{"formula": "methylated amorphous SiO2 as a model for SiOCH, with 2.8 Si–CH3 nm⁻² and 1.4 OH nm⁻²", "case": "reaction OH* + PhPO3H2 → C6H6O3P* + H2O (PhPO3H2 = phenylphosphonic acid), 1.45 nm² cell, gas at 10 Pa", "xc": "transition-state theory on optB88-vdW//r²SCAN+rVV10", "remark": "r2SCAN+rVV10 missed its lab check on sticking probabilities; one patch of a glass that a learned potential made; the slab may have a lower form", "Arrhenius activation energy of the reaction from the adsorbed state (250 °C) [eV]": 1.98, "log10 of the rate constant of the reaction from the adsorbed state in s⁻¹ (250 °C)": -5.9, "log10 of the reaction probability per collision (250 °C)": -10.3}
{"formula": "amorphous Si3N4 with 4.3 NH2 and 4.3 NH per 100 Å² of surface", "case": "reaction N-H* + HfCp(NMe2)3 → N-Hf(C5H5)(NMe2)2* + HNMe2 (HfCp(NMe2)3 = (cyclopentadienyl)tris(dimethylamido)hafnium) at a full inhibitor layer of trichloro(propyl)silane (bound by Si(nPr)Cl3 + H* → SiC3H7Cl2* + HCl; 2.6 per nm²), 1.16 nm² cell, gas at 10 Pa", "xc": "transition-state theory on HSE06-D3(BJ)//r²SCAN+rVV10", "remark": "not checked against measurements; from a constrained structure, not a true saddle; its edge-sharing tetrahedra may be unusually reactive; one patch of a glass that a learned potential made; the slab has a lower form; with estimated vibrations", "Arrhenius activation energy of the reaction from the adsorbed state (250 °C) [eV]": 3.44, "log10 of the rate constant of the reaction from the adsorbed state in s⁻¹ (250 °C)": -22.2, "log10 of the reaction probability per collision (250 °C)": -34.4}